Calculated properties

2H-tungsten(IV) selenide, N_Se–Cl_Se complex, 2H polytype, at the measured lattice, charge 0, C3v symmetry, atom: the defect's Cl, with 3 W and 1 N as neighbours
functional: r2SCAN
largest eigenvalue of the on-site force-constant matrix (all other atoms held fixed): 9.89 eV/Å²
on-site force constant along the intermediate principal axis (all other atoms fixed): 5.77 eV/Å²
self-force constant along the softest principal axis with the rest of the lattice frozen: 5.76 eV/Å²

wurtzite gallium mononitride, N_i–Al_Ga complex, charge 0, C1 symmetry, atom: the defect's N, with 1 N, 1 Al and 1 Ga as neighbours
functional: r2SCAN
largest eigenvalue of the on-site force-constant matrix (all other atoms held fixed): 49.1 eV/Å²
on-site force constant along the intermediate principal axis (all other atoms fixed): 23.8 eV/Å²
self-force constant along the softest principal axis with the rest of the lattice frozen: 3.51 eV/Å²